Calculated properties

[LAK on r2SCAN geometries] low-density amorphous structure of InGaZnO4 at 5.24 grams per cubic centimetre, Zn atom (bonded to 4 O; 3.75 Å from the defect) at an O vacancy (charge 0; the missing O was bonded to 1 Ga and 2 Zn; nearest metals Ga at 1.6 Å, Zn at 1.7 Å, Zn at 2.1 Å, Zn at 2.9 Å and Ga at 3.0 Å) (remark: such values missed their lab check; a learned potential made the glass; includes a lasting rearrangement of the glass; the sign means little, as η is near 1): nuclear quadrupole coupling constant C_Q of ⁶⁷Zn = -14.0 MHz
[r2SCAN+rVV10] hydroxylated α-cristobalite SiO2(101) (single silanols, 4.9 OH/nm²), band of the C-C stretch of CH bonded to two C and Ru (the higher in wavenumber of 2 such; 2 modes per cell) at the reacting site after the step O-H* + RuCp2 → O-Ru(C5H5)* + CpH, cell area 1.6 nm² (remark: the product may have lower forms): bond length averaged over the stretching bonds = 1.436 Å, interatomic force constant along the bond axis, from the Cartesian Hessian = 27.5 eV/Å², participation of the named motion in the band = 70 %